First-principles data

Crystal, Space group, System, Method, Remark, Result
ScNi4Cu, F-43m, "neutral antisite Sc on the Cu sublattice, 24-atom cell, μi = μi(pure element)", MACE-MPA-0 (machine-learned potential), -, energy of formation -1.33 eV
RhF3, Fd-3m, "neutral Rh vacancy, 32-atom cell, F-rich", HSE06, doubtful: it includes the strain energy of another functional's geometry, energy of formation -0.18 eV
AgAlSiTe4, I-4, "neutral Li interstitial defect, 35-atom cell, μi = μi(pure element)", PET-OMat-S (machine-learned potential), -, energy of formation -0.81 eV
La3Pd4, P21/m, "neutral La vacancy (7-fold site), supercell size: 28 atoms", r2SCAN, -, density of states within about 0.4 eV of the Fermi energy 0.571 states/eV per atom
Y2Cu2O5 (010), C2/m, t_film = 7.8 Å, HSE06, -, computed band gap 0.48 eV
FeCo4Ni2, R3m, "(11-20) surface, 4.9 Å film", r2SCAN, -, computed band gap 0.00 eV
Sc2InGa2N5, C2/m, -, TASK, -, conduction-band effective mass 1.22 m_0
In4Ga3N7, I-4m2, -, r2SCAN, -, cell parameter a 3.368 angstrom; c-axis length 33.74 angstrom